First-principles data

[DFT-HSE06] Sc2HfTl [P4/mmm, #123]: enthalpy of formation = -0.18 eV/atom
[DFT-HSE06] YCu3P2 [P-3m1, #164] (remark: doubtful: it includes the strain energy of another functional's geometry): enthalpy of formation = -0.70 eV/atom
[HSE12] MgSnSi2O6, 2D sheet, 2L, parallel, top-layer Sn over bottom-layer Si (remark: doubtful): ionization energy = 4.41 eV
[PBEsol+D3] Po2Bi2S, 2D sheet: electron affinity (EA) = 4.27 eV
[DFT-HSE06] Mg3ZnSeSTe2 [Pm, #6], superlattice period 2 + 2: directional harmonic mean hole mass ⟨1/mh*⟩⁻¹ = 0.505 m₀
[DFT-r2SCAN] CaPd2GeSi [I4mm, #107]: a-axis length = 4.232 Å, c-axis length = 10.04 Å, density ρ = 6.527 g/cm^3, avg. NN distance rNN = 2.589 Å, average distance d_avg from Ge to the 5 nearest atoms = 2.513 Å
[SCAN+rVV10] Sc4SnGeS2 [P2/m], 1 + 1 superlattice: calculated bandgap energy = 0.00 eV
[DFT-r2SCAN] Sc6In2CN [P4/mmm, #123], superlattice period 1 + 1: enthalpy of formation = -1.08 eV/atom